Simulation summary

epitaxial Al0.25Ga0.75N on GaN(0001) with no misfit strain relaxation, Ga atom (bonded to 4 N at 1.95 to 1.96 Å; 3.4 Å from the defect's centre; 4.2 Å into the Al0.25Ga0.75N from the interface at the Ga face (0001) of GaN) (the lower in binding energy of 2 such) at interstitial H (charge +1; 5.3 Å into the Al0.25Ga0.75N from the interface at the Ga face (0001) of GaN) in a stack by HSE06 (remark: one small model of the interface; the alloy is an ordered stand-in) → ground-state intrinsic atomic orbital (IAO) charge on the gallium atom 0.86 e
glassy GeSe2, reaction Ge-Se + H2O → Ge-OH + H-Se of one molecule with one Ge-Se bond, one scissile bond of 2.34 Å selected for a low-lying transition state, with 4 Se around the target Ge and 2 Ge around the leaving Se, whose other bond is at 103° to it by r²SCAN+rVV10 (remark: this method missed its lab check on reaction energies; a learned potential made the glass) → overall reaction energy from the free gas molecule and guest-free glass to the product (negative if downhill) 0.16 eV
adsorbate-free Ge(100) with buckled Ge-Ge dimers in a p(2×2) arrangement, C atom (in C6H18HfN3; bonded to 3 H and N; C-N 1.46 Å; one of 4 alike) of the adsorbed product of the step Hf(NMe2)3* → Hf(NMe2)2* + NMe2* (earlier: Hf(NMe2)4 dissociates at its bond to NMe2), θ = 0.78 nm⁻² by r²SCAN+rVV10 (remark: the product may have lower forms) → shortest C-H bond distance 1.09 Å, longest C-H bond distance 1.10 Å, height above the topmost non-hydrogen atom of the adsorbate-free surface 2.2 Å
low-cristobalite SiO2(101) (single-silanol coverage: 4.9 nm⁻²), band of the bend of OH bonded to Si (mixed with the motion of the slab's own bonds; 2 modes per cell) at the reacting site after the step O-MoCl4* + BEt3 → O-MoEtCl3* + BEt2Cl (earlier: MoCl5 binds at O-H and loses Cl as HCl), A_cell = 1.6 nm² by r²SCAN+rVV10 (remark: not checked against measurements; the product may have lower forms; less sure, as it couples to atoms that were held) → surface-normal component of the infrared intensity per cell 49 km/mol
diamond cubic Si (space group Fd-3m), Bi on Si's site next to C on Si's site, in its lowest form at each charge by r²SCAN → relaxation volume (charge state +1, electron reservoir at the VBM) -6.9 Å³, relaxation volume in charge state +1 with the Fermi level at the conduction band minimum -9.7 Å³, rate of change of the formation energy with equibiaxial tensile strain in (001), charge +1, Fermi level at the top of the valence band 53 meV/%, rate of change of the formation energy with uniaxial-stress tensile strain along [110], q = +1, Fermi energy at the valence band edge, lowest value over orientations 15 meV/%, upper limit over orientations of the formation energy vs. tensile strain slope, uniaxial stress along [110], charge +1, Fermi energy at the valence band edge 35 meV/%
polar orthorhombic (Pca21) Hf0.25Zr0.75O2 with Sc on 12.5% of the cation sites and compensating vacancies on 3.12% of the O sites, stress-free, one quasi-random Zr21Hf7Sc4O62 cell, single domain, axis 1 the long one and 3 along the polarization as counted from fluorite by r²SCAN (remark: not checked against measurements) → d31 piezoelectric coefficient 1.9 pm/V, d32 piezoelectric coefficient -4.8 pm/V, d15 piezoelectric coefficient 0.2 pm/V, d24 piezoelectric coefficient 11.3 pm/V
an O vacancy with added H near the interface of amorphous Al2O3 on SnO(001), 2.7 Å into the SnO from interface 1 by HSE06+D3(BJ) (remark: one site in one model; one charge is only metastable; includes a wider rearrangement of the stack; its depth differs with its charge; this method missed its lab check) → (0/-1) charge transition level above the VBM of SnO 0.82 eV
hexagonal BN, antisite nitrogen on the boron sublattice neighboring hydrogen in an interstitial position (N_{B}–H_{i}), at the measured lattice, charge 0, spin 1/2, about Cs symmetry, nucleus: N with 2 N at 1.40 Å, part of the defect and with the most spin by DD-PBE0 on HSE06 geometries → isotropic hyperfine parameter A_iso of ¹⁴N 42.6 MHz, axial part b of the ¹⁴N hyperfine interaction (A∥ = a_iso + 2b) 40.4 MHz, quadrupolar coupling constant CQ for nitrogen-14 4.60 MHz, Voronoi atomic spin population ρ 0.664 electrons